Computed values

HSE06 run on Ba2CoGe2O7 (P-421m), (110) surface, ending in GeO over 2 O, from the bulk band edges finished: electron affinity = 2.4 eV
r²SCAN+rVV10 run on SrIn2NpCl8 (P2/m) finished: site moments (In) = -0.15 μB, site moments (Np) = 3.62 μB
HSE06 run on V3SeBr7 (Cm) finished: calculated layer band gap = 2.20 eV
r²SCAN+rVV10 with HSE06 band edges run on indium(III) selenide (Imm2), Br substituting for Se, lattice site 2a (0 0 0.28), growth environment most favourable for its incorporation finished: formation energy with Fermi level in mid gap = 0.29 eV
r²SCAN+rVV10 with HSE06 band edges run on niobium trisulfide (P2_1/c), H interstitial, under the most favorable growth conditions for the defect finished: formation energy with Fermi level in mid gap = 1.46 eV
r²SCAN+rVV10 with HSE06 band edges run on indium phosphide, Cr substituting for In finished: zero phonon line (electron capture at charge +1) = 0.99 eV, relaxation energy (electron capture at charge +1) = 0.25 eV, mean phonon energy (electron capture at charge +1) = 29 meV, lower bound on the Huang Rhys factor (electron capture at charge +1) = 8.4, classical barrier to nonradiative capture (electron capture at charge +1) = 0.56 eV, emission peak if radiative (electron capture at charge +1) = 0.74 eV
r²SCAN run on corundum (alumina), complex formed by an Al-site vacancy and Y substituting for Al (remark: Y_Al–v_Al can rearrange into a lower defect) finished: transition level above valence band (0/-1) = 0.64 eV, transition level above valence band (-1/-3) = 1.18 eV
HSE06 run on (100) CaY2S4 surface (Pnma), a half layer of S termination above a half layer of S, Y, Ca, Y, S, S, S, S, Y, Ca, Y and 2 S, from the bulk band edges finished: electron affinity = 4.3 eV
HSE06 run on (110) SrMgSi2P4 surface (I-4), P termination above SrSi, from the bulk band edges finished: electron affinity = 2.4 eV
HSE06 run on half-Heusler ErAuSn (F-43m), (100) surface, ending in half a plane of Au over ErSn, from the bulk band edges (remark: 4f levels left out) finished: electron affinity = 3.7 eV
r²SCAN with HSE06 band edges run on Ba3Al(BO3)3 (R-3), Be substituting for B finished: emission width at 300 K (electron capture at charge 0) = 0.77 eV
r²SCAN run on CaYPd4In2 (P-6m2), (10-10) surface, ending in CaPd2 over YPd2 finished: work function = 3.4 eV